Relaxed structures from a DFT study of Zr on Al's site next to a vacancy of N in AlN (P63mc)

They can include metastable forms, forms that only their symmetry keeps from distorting, and reference structures, such as a clean host or a free molecule. Many lattices were held, and may come from another functional. Learned potentials proposed many of the starting structures, and made any amorphous part.

A supercell with the defect (79 Al, 79 N and 1 Zr atoms, charge +1, net moment 1 μB), relaxed in HSE06:
159
Lattice="-12.4285 0 0 6.2142 -5.3817 9.9579 -1.5536 13.4542 0" pbc="T T T"
Al -10.868 4.477 0.002
Al -7.764 4.487 0.001
Al -4.665 4.485 0
Al -1.551 4.477 0
Al -9.323 7.174 0.003
Al -6.218 7.174 0.002
Al -3.115 7.156 0
Al -7.773 9.866 0
N -7.763 -0.882 1.892
N -4.682 -0.891 1.894
N -1.66 -0.824 1.85
N 0.025 1.738 1.906
N -9.301 1.795 1.897
N -6.211 1.801 1.898
N -3.12 1.815 1.894
N -10.867 4.466 1.905
N -7.766 4.491 1.904
N -4.666 4.486 1.902
N -1.544 4.464 1.901
N -3.115 7.148 1.9
N 0.015 7.143 1.899
N -9.329 7.184 1.906
N -6.218 7.178 1.905
N -1.542 9.734 1.853
N -10.909 9.909 1.907
N -7.777 9.871 1.904
N -4.66 9.867 1.898
Zr -1.426 11.732 2.254
Al -10.812 0.921 2.535
Al -7.748 0.907 2.495
Al -4.664 0.904 2.488
Al -1.587 0.946 2.503
Al -9.308 3.594 2.497
Al -6.214 3.592 2.493
Al -3.115 3.599 2.491
Al 0.01 3.574 2.492
Al -10.865 6.259 2.496
Al -7.77 6.285 2.494
Al -4.672 6.272 2.494
Al -1.551 6.261 2.486
Al -3.132 8.928 2.49
Al 0.025 8.91 2.501
Al -9.327 8.978 2.494
Al -6.222 8.968 2.491
Al -10.828 11.702 2.53
Al -7.77 11.663 2.493
Al -4.705 11.658 2.491
N -9.299 -1.793 4.414
N -6.211 -1.79 4.389
N -3.105 -1.79 4.382
N 0.009 -1.789 4.411
N -7.762 0.897 4.393
N -4.657 0.898 4.388
N -1.553 0.9 4.391
N 1.566 0.917 4.418
N -9.314 3.588 4.397
N -6.215 3.588 4.396
N -3.107 3.588 4.39
N 0 3.582 4.387
N -7.769 6.281 4.4
N -4.665 6.28 4.398
N -1.552 6.274 4.385
N 1.555 6.274 4.396
N -9.325 8.97 4.392
N -6.214 8.971 4.394
N -3.104 8.968 4.38
N 0.001 8.965 4.389
Al -7.749 -0.89 5.001
Al -4.658 -0.894 4.982
Al -1.556 -0.895 4.986
Al 1.566 -0.889 4.979
Al -9.302 1.801 4.999
Al -6.207 1.793 4.981
Al -3.11 1.797 4.986
Al -0.003 1.798 4.993
Al -7.764 4.487 4.986
Al -4.659 4.483 4.976
Al -1.554 4.481 4.978
Al 1.553 4.478 4.979
Al -9.323 7.174 4.983
Al -6.217 7.176 4.984
Al -3.104 7.172 4.972
Al -0.002 7.167 4.98
Al -7.769 9.871 4.975
Al -4.656 9.869 4.972
Al -1.554 9.862 4.983
Al 1.553 9.862 4.988
N -6.214 -3.585 6.874
N -3.1 -3.586 6.871
N 0.002 -3.589 6.877
N 3.103 -3.586 6.88
N -7.76 -0.898 6.893
N -4.657 -0.901 6.881
N -1.553 -0.895 6.88
N 1.56 -0.894 6.88
N -6.21 1.786 6.879
N -3.106 1.793 6.884
N -0.002 1.792 6.886
N 3.114 1.788 6.889
N -7.768 4.482 6.898
N -4.657 4.48 6.875
N -1.555 4.482 6.879
N 1.549 4.478 6.876
N -9.325 7.175 6.894
N -6.221 7.172 6.902
N -3.104 7.178 6.871
N -0.005 7.175 6.876
Al -4.648 6.273 7.441
Al -6.21 8.984 7.443
Al -6.208 -1.795 7.475
Al -3.102 -1.793 7.469
Al 0.005 -1.791 7.462
Al 3.108 -1.79 7.47
Al -7.762 0.895 7.478
Al -4.656 0.892 7.471
Al -1.554 0.897 7.475
Al 1.553 0.895 7.471
Al -6.203 3.577 7.456
Al -3.106 3.585 7.472
Al -0.006 3.585 7.472
Al 3.096 3.579 7.462
Al -7.779 6.273 7.468
Al -1.555 6.276 7.463
Al 1.539 6.271 7.454
Al -3.103 8.971 7.463
Al -0.002 8.969 7.468
Al 3.105 8.982 7.455
N -4.645 6.276 9.347
N -4.65 -4.471 9.35
N -1.55 -4.484 9.364
N 1.553 -4.484 9.368
N 4.657 -4.467 9.353
N -6.208 -1.804 9.379
N -3.101 -1.795 9.369
N 0 -1.793 9.365
N 3.105 -1.788 9.369
N -4.655 0.887 9.371
N -1.557 0.898 9.374
N 1.546 0.894 9.37
N 4.663 0.893 9.378
N -6.201 3.572 9.355
N -3.115 3.59 9.378
N -0.009 3.586 9.373
N 3.087 3.57 9.36
N -7.792 6.264 9.429
N -1.56 6.276 9.364
N 1.529 6.269 9.353
Al -6.184 7.189 9.838
Al 4.655 4.413 9.899
Al -3.099 7.182 9.947
Al 3.042 7.204 9.896
Al -6.209 -3.598 9.953
Al -3.093 -3.582 9.951
Al 0.002 -3.582 9.954
Al 3.099 -3.576 9.952
Al -6.205 1.776 9.956
Al -4.666 4.489 9.953
Al 1.542 4.478 9.952
Al -0.016 7.177 9.952
